Calculated properties

AuInAg (R-3m)
functional: LDA
remark: doubtful: it includes the strain energy of another functional's geometry
energy of formation: -0.05 eV per atom

B2 Mn2 Tb1 (I4/mmm, no. 139)
functional: r²SCAN
remark: not the ground state; doubtful
energy of formation: -0.32 eV per atom

Pd5 Sb1 Ti1 (P4/mmm, no. 123)
functional: WC
energy of formation: -0.51 eV per atom

Hf6VMoSi4 (C2/m)
functional: MACE-MPA-0 (machine-learned potential)
remark: doubtful: it relaxed to a cell whose proportions differ from the given one's by over 8%
energy of formation: -0.45 eV per atom

chalcopyrite CuGaS2
functional: r²SCAN+SOC
energy of formation: -0.73 eV per atom

Al2 Cu1 Ni1 Ru2 Ti2 (P-4m2, no. 115)
functional: optB86b-vdW
energy of formation: -0.57 eV per atom

Au1 In3 P4 (I-42m, no. 121)
functional: HSE06
energy of formation: -0.04 eV per atom

Cu3 Ge1 La4 (Pmm2, no. 25)
functional: GGA-PBEsol
energy of formation: -0.30 eV per atom

Cs1 I2 K2 O1 Rb1 (I4mm, no. 107)
functional: r²SCAN+D3(BJ)
energy of formation: -1.66 eV per atom

scheelite-type LuVO4 (I41/a)
functional: HSE06
remark: doubtful: it includes the strain energy of another functional's geometry
energy of formation: -3.06 eV per atom

Nb3 Ta1 Ti2 (Cmmm, no. 65)
functional: r²SCAN
energy of formation: 0.06 eV per atom

Cu1 In1 Ti1 (P63/mmc, no. 194)
functional: GGA-PBEsol
energy of formation: -0.13 eV per atom

C2 Ge1 Pb5 (P3m1, no. 156)
functional: MACE-MPA-0 (machine-learned potential)
energy of formation: 0.77 eV per atom

Mo1 N3 Sc1 (Pmc21, no. 26)
functional: LDA
remark: doubtful: it includes the strain energy of another functional's geometry
energy of formation: -1.12 eV per atom

Cr1 F6 Sr1 (P312, no. 149)
functional: rSCAN
remark: doubtful: it includes the strain energy of another functional's geometry
energy of formation: -3.30 eV per atom

Se6 Sn1 Ta1 Ti1 (P3m1, no. 156)
functional: LDA
remark: doubtful: it includes the strain energy of another functional's geometry
energy of formation: -0.70 eV per atom